DFT results

Crystal & Symmetry & System & Theory & Remark & Result & experimental value \\
\hline
RuAlTi$_2$O$_6$ & R3, No. 146 & - & rSCAN & - & spin polarization near the Fermi level 99.96 %; max. atomic spin moment m$_s$ 0.503 μB & - \\
Pd$_6$FeMn & Fm$\bar{3}$m, No. 225 & - & DFT-PBE & doubtful & spin polarization near the Fermi level 6.47 % & - \\
Co$_4$CaO$_8$ & R$\bar{3}$m, No. 166 & +1% uniaxial strain along [0001] & DFT-PBE & doubtful: the average over energy may be far from the value at the Fermi level itself, and can even change the other way & spin polarization near the Fermi level -62.20 % & - \\
B2 RhMn & - & - & DFT (LDA) & - & spin polarization near the Fermi level 80.50 %; max. atomic spin moment m$_s$ 3.572 μB & RhMn (tetragonal CuAu (L1_0) type, P4/mmm): ordered moment 2.3 μB (for Mn, 77 K, neutron diffraction) \\